Compound, Case, Method, Remark, Result
reaction Rh(acac)(cod)* → Rh(cod)* + acac* on Rh(111) precovered with 4.5 C2H5 per nm², "1.57 nm² cell, acac: acetylacetonate, cod: 1,5-cyclooctadiene", harmonic transition-state theory on r2SCAN+rVV10//rev-vdW-DF2, "the same calculation in rev-vdW-DF2 missed its lab check on clean surfaces' barriers; the barrier may be too high, as the path starts above the reactants' lowest state; the slab's lower magnetic state isn't used; may be too fast, as any rise to the separated fragments isn't counted", "200 °C forward rate constant, log10(k/s⁻¹) 0.2; 300 °C forward rate constant, log10(k/s⁻¹) 2.0; 400 °C forward rate constant, log10(k/s⁻¹) 3.2; log10(s_r) at 300 °C, with s_r the reactive sticking coefficient without blocking by the layer -7.7"
polar Pca2₁ phase of ZrO2 with 3.12 cat.% Y and H on 1.56% of anion sites, "σ = 0, single SQS configuration, Zr31YO63H", HSE06, -, "mean static k value at fixed strain 24.6; static dielectric constant along the long a axis at fixed strain 20.7; clamped static relative permittivity along b 26.3; ε_c at fixed strain (static, polar axis) 26.7"